compound & space group & system & method & remark & energy of formation [eV] \\
\hline
Ge4Si & C2/m & neutral Ge vacancy (site 4 of 4), 30-atom cell, Si-rich & optB88-vdW & - & 2.25 \\
PdSrTe & P6$_{3}$/mmc, no. 194 & neutral Pd on the Te site, 24-atom cell, from the pure elements & DFT (PBEsol) & - & 2.56 \\
Al7PAs6 & R3m & neutral Al-on-As antisite (site 5 of 6), 42-atom cell, from the pure elements & SevenNet-l3i5 (machine-learned potential) & - & 2.94 \\
Fe$_{5}$Ga$_{7}$Zr & Cm, no. 8 & neutral Fe monovacancy (next to 3 Fe and 7 Ga), 26-atom cell, from the pure elements & DFT (r2SCAN) & - & 1.14 \\
BaO$_{5}$SiZr & C2/c, no. 15 & neutral O monovacancy (site 2 of 3), 32-atom cell, from the pure elements & DFT (r2SCAN) & - & 6.46 \\
GaIn$_{5}$P$_{2}$Sb$_{4}$ & Pmm2, no. 25 & neutral Ga on the P site (next to 2 Ga and 2 In), 24-atom cell, from the pure elements & SevenNet-0 (machine-learned potential) & - & 0.66 \\
Y2PdAuAl4 & Amm2 & neutral Y-on-Al antisite (5-fold site), 32-atom cell, from the pure elements & DFT (r2SCAN) & - & 1.66 \\
SnTa$_{3}$V$_{4}$ & P4/mmm, no. 123 & neutral Sn monovacancy, 32-atom cell, from the pure elements & DFT (r2SCAN) & - & 4.33 \\
Cd$_{4}$Mg$_{2}$Se$_{3}$Te$_{3}$ & Cm, no. 8 & neutral Cd monovacancy (site 1 of 4), 36-atom cell, from the pure elements & WC & doubtful: it includes the strain energy of another functional's geometry & 2.85 \\
Pt$_{2}$SrZn$_{3}$ & P6/mmm, no. 191 & neutral O interstitial, 36-atom cell, from the pure elements & DFT (r2SCAN) & doubtful & -3.06 \\
SnPtS4 & P3m1 & neutral Sn-on-Pt antisite, 24-atom cell, from the pure elements & rev-vdW-DF2 & - & -0.36 \\
Mo$_{8}$V & I4/mmm, no. 139 & neutral vanadium on the Mo site (next to 8 Mo), 27-atom cell, Mo-rich & hybrid DFT (HSE06) & doubtful: it includes the strain energy of another functional's geometry & 0.04 \\